Calculated properties

According to r2SCAN meta-GGA, LiAgIn2Se4 (I-4) (+1% biaxial strain in the (100) plane) has a hole effective mass (harmonic mean over directions) of 0.395 mₑ, an energy relative to the unstrained structure of 0.688 meV per atom and a mean in-plane normal stress in the tension-positive convention of 0.399 GPa.

At the GLLB-SC level, xenon (Xe) (P6₃/mmc) (at 4 GPa) shows a hole effective mass (harmonic mean over directions) of 0.976 mₑ.

At the GGA-PBEsol level, anosovite-type tantalum(V) nitride (+3% axial strain in the [001] direction) shows a hole effective mass (harmonic mean over directions) of 0.519 mₑ, an energy relative to the unstrained structure of 10.76 meV per atom and a σ (uniaxial, tension positive) of 8.993 GPa.

According to r2SCAN meta-GGA, Ca2LaTaO6 (P21/c) has a hole effective mass (harmonic mean over directions) of 3.072 mₑ.

At the rVV10 level, C₂F₆Hg₂O₆S₂ (P-1) (remark: doubtful) shows a hole effective mass (harmonic mean over directions) of 4.376 mₑ.

According to r2SCAN meta-GGA, HfTiNi₂Si₂ (R3m) (-1.5% (0001) biaxial strain) has a hole effective mass (harmonic mean over directions) of 0.805 mₑ, an energy relative to the unstrained structure of 7.585 meV per atom and a mean in-plane normal stress in the tension-positive convention of -5.296 GPa.

At the DFT-LDA level, AuInGeSe₂S₂ (C2) (remark: doubtful) shows a hole effective mass (harmonic mean over directions) of 1.260 mₑ.

According to HSE06+D3, CdI2-type nickel dioxide (+1.6% axial strain in the [1-100] direction) (remark: doubtful) has a hole effective mass (harmonic mean over directions) of 1.803 mₑ.

According to GGA-PBEsol, Mg₃SnSe₂Te₂ (R3m) (remark: doubtful: the gap is so narrow that the bands may be inverted) has a hole effective mass (harmonic mean over directions) of 0.491 mₑ.

According to r2SCAN meta-GGA, InBr2I (P63/mmc) (remark: doubtful: it relaxed to a cell whose proportions differ from the given one's by over 8%) has a hole effective mass (harmonic mean over directions) of 1.231 mₑ, a c11 of 7.94 GPa, a c12 of 7.50 GPa, a c13 of 14.39 GPa, a c33 of 30.07 GPa and a c44 of -2.50 GPa.

At the r2SCAN+SOC level, C24H56BiI9N4 (P-1) (remark: doubtful: the cell may not be fully relaxed) shows a hole effective mass (harmonic mean over directions) of 3.870 mₑ.

According to r2SCAN+rVV10+SOC, Ir2Sn2SeS (Pc) (+1.2% biaxial strain in the (010) plane) has a hole effective mass (harmonic mean over directions) of 0.265 mₑ.

According to TASK, Pb₂ZrSnO₆ (Pmm2) (+2% (001) biaxial strain) (remark: doubtful) has a hole effective mass (harmonic mean over directions) of 1.783 mₑ.

According to rev-vdW-DF2, PbGe6Se3Te4 (R3m) has a hole effective mass (harmonic mean over directions) of 0.723 mₑ.

According to GGA-PBEsol, BeAs₂ (C2/c) (at 12 GPa) (remark: doubtful: the gap is so narrow that the bands may be inverted) has a hole effective mass (harmonic mean over directions) of 0.146 mₑ.

According to MS0, MgBeGe₂P₄ (I-4) has a hole effective mass (harmonic mean over directions) of 0.357 mₑ.

According to r2SCAN+D3(BJ), C₃H₅N₉ (P-1) (at 3 GPa) (remark: doubtful) has a hole effective mass (harmonic mean over directions) of 4.436 mₑ.

According to vdW-DF, LaGaO3 (Pm-3m) (remark: doubtful) has a hole effective mass (harmonic mean over directions) of 1.003 mₑ.

At the TM level, Ca₁₀N₄SeS₃ (P1) (remark: doubtful) shows a hole effective mass (harmonic mean over directions) of 1.740 mₑ.

According to HSE06 hybrid DFT, K2LiGaF6 (Fm-3m) (at 10 GPa) (remark: doubtful) has a hole effective mass (harmonic mean over directions) of 2.279 mₑ.

According to rVV10, p-chloranil (C₆Cl₄O₂) (at 1.5 GPa) has a hole effective mass (harmonic mean over directions) of 1.804 mₑ.

According to GGA-PBEsol, silver thioarsenate (Ag₃AsS₄) (Pmn2₁) (remark: doubtful: the gap is so narrow that the bands may be inverted) has a hole effective mass (harmonic mean over directions) of 0.196 mₑ.

According to r2SCAN meta-GGA, Rb2SnCl4I2 (I4/mmm) has a hole effective mass (harmonic mean over directions) of 1.178 mₑ and a median energy of optical excitations of 8.221 eV.

According to r2SCAN meta-GGA, Cd6S2SeTe3 (Cm) (+2% biaxial strain in the (001) plane) has a hole effective mass (harmonic mean over directions) of 0.254 mₑ, an energy relative to the unstrained structure of 3.772 meV per atom and a mean in-plane normal stress in the tension-positive convention of 1.051 GPa.

At the r2SCAN+rVV10+SOC level, C₄H₁₂F₄O₂S₂Pb₂ (P-1) (at 4.5 GPa) shows a hole effective mass (harmonic mean over directions) of 3.140 mₑ.

At the SCAN level, C₅H₉NO₃S (P1) shows a hole effective mass (harmonic mean over directions) of 3.280 mₑ.

At the r2SCAN+D3(BJ) level, CHF3 (P63) (at 3 GPa) (remark: doubtful) shows a hole effective mass (harmonic mean over directions) of 7.757 mₑ.

At the MS0 level, TlGeBiI6 (P312) shows a hole effective mass (harmonic mean over directions) of 0.552 mₑ.

According to DFT-LDA, InGaAl₃P₅ (R3m) (+3.6% (0001) biaxial strain) has a hole effective mass (harmonic mean over directions) of 0.270 mₑ.

According to mBJ, In₄GaSb₅ (I-4) has a hole effective mass (harmonic mean over directions) of 0.065 mₑ.

At the r2SCAN+D4 level, Ba4Bi2S (I4/mmm) shows a hole effective mass (harmonic mean over directions) of 0.549 mₑ.

According to r2SCAN+D3(BJ), C₆BrI₂N₃O₆ (C2) has a hole effective mass (harmonic mean over directions) of 1.718 mₑ.